Simulation summary

[DFT-HSE06] TiSn3O8 [Immm], Dy on Sn's site, site 2b at 0 0.5 0.5 (remark: further charges may be stable; 4f levels left out): (+1/0) CTL above the VBM = 0.05 eV, (+1/0) CTL below the CBM = 3.73 eV, (0/-1) CTL above the VBM = 0.42 eV, (0/-1) CTL below the CBM = 3.37 eV
[DD-RSH-CAM] potassium triniobate [Cmcm, #63], H at an interstitial site (H(i)) (remark: further charges may be stable): (+1/0) CTL above the VBM = 4.90 eV, (+1/0) CTL below the CBM = 0.79 eV
[r2SCAN with HSE06 band edges] orthorhombic lanthanum orthotantalate, substitutional Ti impurity at the Ta site (Ti(Ta)) (remark: further charges may be stable; The perfect crystal gains by a distortion that a defect or a carrier set off in another calculation, so it is probably unstable at 0 K, and these numbers are for the undistorted form): (+3/+1) CTL above the VBM = 0.93 eV, (+3/+1) CTL below the CBM = 3.98 eV, (+1/-1) CTL above the VBM = 1.25 eV, (+1/-1) CTL below the CBM = 3.67 eV
[DFT-HSE06] scheelite-type yttrium vanadate, Y-on-vanadium antisite defect (Y(V)): (+2/0) CTL above the VBM = 1.42 eV, (+2/0) CTL below the CBM = 2.98 eV, (0/-1) CTL above the VBM = 1.43 eV, (0/-1) CTL below the CBM = 2.97 eV, (-1/-2) CTL above the VBM = 1.65 eV, (-1/-2) CTL below the CBM = 2.74 eV
[r2SCAN with HSE06 band edges] Sc4In2O9 [P-3c1, #165], O vacancy (V(O)), crystallographic site 6f, (x, y, z) = (0.31, 0, 0.25): (+2/+1) CTL above the VBM = 3.07 eV, (+2/+1) CTL below the CBM = 2.35 eV, (+1/0) CTL above the VBM = 3.36 eV, (+1/0) CTL below the CBM = 2.06 eV, (0/-1) CTL above the VBM = 4.97 eV, (0/-1) CTL below the CBM = 0.46 eV
[DFT-r2SCAN] 4H-SiC [P63mc], vanadium (V, which isn't a vacancy) on Si's site next to interstitial C: (+3/+2) CTL above the VBM = 0.01 eV, (+2/+1) CTL above the VBM = 0.35 eV, (+1/0) CTL above the VBM = 0.89 eV, (0/-1) CTL above the VBM = 1.66 eV
[r2SCAN with HSE06 band edges] alpha′-digallium trisulfide [Cc, #9], native S interstitial (S(i)): (+2/+1) CTL above the VBM = 0.40 eV, (+2/+1) CTL below the CBM = 2.54 eV, (+1/0) CTL above the VBM = 0.57 eV, (+1/0) CTL below the CBM = 2.38 eV, (0/-2) CTL above the VBM = 2.26 eV, (0/-2) CTL below the CBM = 0.68 eV
[r2SCAN with HSE06 band edges] RuAsSe [P21, #4], substitutional F impurity at the Se site (F(Se)), on the 2a site, fractional coordinates 0.35, 0.88, 0.88: (+1/0) CTL above the VBM = 0.87 eV, (+1/0) CTL below the CBM = 0.82 eV, (0/-1) CTL above the VBM = 0.95 eV, (0/-1) CTL below the CBM = 0.74 eV
[DFT-HSE06] baddeleyite (zirconium(IV) oxide), substitutional La impurity at the Zr site neighboring F at an interstitial site (La(Zr)–F(i)) (remark: La_Zr–F_i(+1) can rearrange into a lower defect; the host may rearrange around La_Zr–F_i(+1); a lower state of La_Zr–F_i(+1) may be missing; the host may rearrange around La_Zr–F_i(0)): (+1/0) CTL above the VBM = 0.48 eV, (+1/0) CTL below the CBM = 4.73 eV
[DFT-HSE06] AgCuCdSiS4 [I-4, #82], H at an interstitial site (H(i)): (+1/-1) CTL above the VBM = 1.46 eV, (+1/-1) CTL below the CBM = 0.65 eV
[DFT-HSE06] magnesium metaphosphate [C2/c, #15], substitutional C impurity at the O site (C(O)), at (0.08, 0.11, 0.15), Wyckoff 8f: (+2/+1) CTL above the VBM = 1.52 eV, (+2/+1) CTL below the CBM = 6.22 eV, (+1/0) CTL above the VBM = 2.25 eV, (+1/0) CTL below the CBM = 5.49 eV, (0/-1) CTL above the VBM = 4.03 eV, (0/-1) CTL below the CBM = 3.71 eV
[r2SCAN with HSE06 band edges] BaNdGaO4 [P212121, #19], Nd vacancy (V(Nd)) (remark: 4f levels left out): (+3/+2) CTL above the VBM = 0.57 eV, (+3/+2) CTL below the CBM = 4.90 eV, (+2/+1) CTL above the VBM = 0.98 eV, (+2/+1) CTL below the CBM = 4.50 eV, (+1/0) CTL above the VBM = 1.03 eV, (+1/0) CTL below the CBM = 4.44 eV
[r2SCAN+rVV10 with HSE06 band edges] orthorhombic germanium(II) sulfide [Pnma, #62], substitutional N impurity at the S site (N(S)): (0/-1) CTL above the VBM = 0.27 eV, (0/-1) CTL below the CBM = 1.42 eV
[r2SCAN with HSE06 band edges] Fr3Lu(PO4)2 [P-3m1, #164], substitutional N impurity at the O site (N(O)), atomic position 6i: 0.19, 0.81, 0.64: (+1/0) CTL above the VBM = 1.51 eV, (+1/0) CTL below the CBM = 4.58 eV, (0/-1) CTL above the VBM = 2.77 eV, (0/-1) CTL below the CBM = 3.31 eV
[DFT-HSE06] cubic gallium monophosphide, substitutional Si impurity at the Ga site neighboring the Ga vacancy (Si(Ga)–V(Ga)) (remark: Si_Ga–v_Ga can rearrange into a lower defect): (+1/0) CTL above the VBM = 0.10 eV, (+1/0) CTL below the CBM = 2.14 eV, (0/-1) CTL above the VBM = 0.56 eV, (0/-1) CTL below the CBM = 1.67 eV, (-1/-2) CTL above the VBM = 0.85 eV, (-1/-2) CTL below the CBM = 1.39 eV
[DFT-HSE06] CuNb13O33 [C2/m, #12], native Cu interstitial (Cu(i)) (remark: By its imaginary polar vibration the perfect crystal would distort at 0 K, and these numbers are for the undistorted form): (+3/+2) CTL above the VBM = 0.27 eV, (+3/+2) CTL below the CBM = 1.71 eV